Ba2ZnIn (space group Fm-3m) by AM05 (remark: doubtful: it includes the strain energy of another functional's geometry) → formation enthalpy -0.24 eV/atom
orthorhombic MgNa2SiSe4 (space group No. 42) by GGA-PBEsol → cell length a 8.042 Å, b-axis length 8.045 Å, c-axis lattice parameter 13.48 Å, density 3.154 g/cm3, mean NN distance 2.463 Å, mean separation ⟨d⟩ between magnesium and its 4 closest neighbors 2.611 Å
tetragonal Ti3Fe2Al (space group No. 123), Fe(Ti)^× (13-fold site), 24-atom supercell by mBEEF → N(E) within ~0.4 eV of E_F 0.632 states/eV per atom, spin polarisation in the vicinity of the Fermi level 12.88 %, total spin magnetic moment of the cell 6.607 μ_B, maximum local spin moment 2.786 μ_B
rhombohedral Y8GaSe4S3 (space group No. 166), I(Se) (site 2 of 2), substituted fraction x = 1/8 by r2SCAN meta-GGA → cell length a 8.044 Å, c-axis lattice parameter 20.18 Å, average bond length at the dopant site (6 nearest neighbors) 3.137 Å, lattice volume change on a per-atom basis 1.554 %
Cd3ZnS4 (space group Pm), neutral S vacancy (site 3 of 8), 32-atom cell, from the pure elements by HSE06 hybrid DFT (remark: doubtful: it includes the strain energy of another functional's geometry) → E_f 3.02 eV
tetragonal HfZrGa2(110) surface (space group No. 109), thickness t = 6.8 Å by MACE-MPA-0 (machine-learned potential) → surface energy γ 1.52 J/m²
Zr5TiN6 (space group P-3m1), neutral N vacancy (site 1 of 3), 36-atom cell by HSEsol → N(E) within ~0.4 eV of E_F 0.306 states/eV per atom
hexagonal Ba2Ga3Ge (space group No. 191) by OFR2 (remark: doubtful: it includes the strain energy of another functional's geometry) → formation enthalpy -0.60 eV/atom
hexagonal Sc3Ir2CoSn3 (space group No. 189), Zr(Sc), substituted fraction x = 1/9 by SevenNet-0 (machine-learned potential) → energy of substitution 0.26 eV
L11 PdAg (space group R-3m), In substituting for Pd, 1 in 16 by SOGGA (remark: doubtful) → energy of substitution -1.16 eV
monoclinic AgAl(001) surface (space group No. 11), thickness t = 13.3 Å by HSE06 hybrid DFT (remark: doubtful: it includes the strain energy of another functional's geometry) → surface energy γ 0.93 J/m²
bct Sn(101) surface (space group No. 139), thickness t = 10.3 Å by DFT-LDA (remark: doubtful) → N(E) within ~0.2 eV of E_F 0.549 states/eV per atom
hexagonal Lu2O2Se(11-20) surface (space group No. 194), thickness t = 7.4 Å by HSE06 hybrid DFT → mean NN distance 2.272 Å, z_max − z_min of the slab's atomic positions 6.553 Å, minimum atomic pair distance r_min 2.120 Å
SrCuCo2F8 (space group Cmmm), (010) surface, 3.6 Å film by r2SCAN meta-GGA → ionization energy 5.57 eV
rhombohedral InAl3PAs3 (space group No. 160) by r2SCAN meta-GGA → cell length a 4.057 Å, c-axis lattice parameter 39.70 Å
rhombohedral TaMo7(10-10) surface (space group No. 166), thickness t = 6.4 Å by GGA-PBEsol → N(E) within ~0.2 eV of E_F 1.002 states/eV per atom
triclinic InGaB2As4(010) surface (space group No. 1), thickness t = 3.7 Å by HSE06 hybrid DFT → CBM depth below vacuum 3.74 eV
orthorhombic MgZn2O3 (space group No. 38), Cu(Zn) (site 3 of 4), substituted fraction x = 1/8 by rVV10 → energy of substitution 2.04 eV
trigonal AuInBi (space group No. 156) by GGA-PBEsol (remark: without LO-TO splitting) → maximum zone-center phonon frequency (no LO-TO splitting) 131 cm^-1
Zr6PtPd (space group I4/mmm) by MACE-MPA-0 (machine-learned potential) → mean atomic volume 20.8 Å³ per atom
Sr3IrO6 (space group P21/c), K substituting for Sr (8-fold site), 1 in 12 by r²SCAN+D3(BJ)-ATM (remark: not the ground state) → total spin magnetic moment of the cell 11 μ_B, maximum local spin moment 1.306 μ_B
TiIrAl2, (100) film, about 8 Å thick, with Si for the outermost Al by GGA-PBEsol → mean NN distance 2.482 Å, vertical distance between the top and bottom atoms 6.157 Å, shortest interatomic distance between a substituted site and the remainder of the film 2.392 Å
cubic V3W (space group No. 225), H(i)^×, 32-atom supercell by HSE06 hybrid DFT → N(E) within ~0.4 eV of E_F 1.013 states/eV per atom
tetragonal SrCu2Si2 (space group No. 139), Li(Cu), substituted fraction x = 1/10 by r²SCAN+D3(BJ)-ATM+SOC → N(E) within ~0.4 eV of E_F 0.317 states/eV per atom